Calculated properties

| crystal | symmetry | system | functional | result |
|---|---|---|---|---|
| Li5AsO | Ama2, #40 | - | r²SCAN+rVV10 | ΔHf -1.29 eV per atom |
| RbHg2O2 | P-1, #2 | - | r²SCAN | bulk modulus B0 22 GPa |
| Sr9Rh2Ag4 | P-1, #2 | - | r²SCAN | mass density 4.76 g/cc; energy relative to the most stable decomposition products 5 meV/atom; crystal binding energy relative to isolated atoms 2.81 eV per atom; DOS(EF) 0.49 per eV per atom |
| TiTe3 | P21/m, #11 | no spin | r²SCAN+rVV10 | mass density 6.56 g/cc; crystal binding energy relative to isolated atoms 3.69 eV per atom; DOS(EF) 0.338 per eV per atom |
| ScCo2Sn | I4/mmm, #139 | - | r²SCAN | mass density 7.87 g/cc; energy relative to the most stable decomposition products 76 meV/atom; crystal binding energy relative to isolated atoms 4.47 eV per atom; DOS(EF) 0.25 per eV per atom |
| B2 GdAl | - | - | r²SCAN | calculated bandgap 0.00 eV |
| InO | I4/mmm, #139 | - | r²SCAN+U | magnetic moment per atom 0.00 μB per atom |
| BaSrCu2S3 | C2/c, #15 | - | r²SCAN | mean atomic volume 23.6 A^3/atom |